crystal & space group & case & theory & remark & result \\
\hline
Ti2Ta2VN5 & I4mm & - & PET-OMat-S (machine-learned potential) & - & c44 81.89 GPa; ν (Hill average) 0.303; aggregate compressional wave velocity VP 6.922 km/s; speed of sound (shear waves, polycrystal) 3.678 km/s; θD from elastic constants 567.4 K \\
AlIn & P4/mmm & +4.5% uniaxial strain along [001], other dimensions held & PET-OMat-S (machine-learned potential) & doubtful: it relaxed to a cell whose proportions differ from the given one's by over 8% & lowest zone-center optical phonon frequency (negative if imaginary) 62.29 cm-1 \\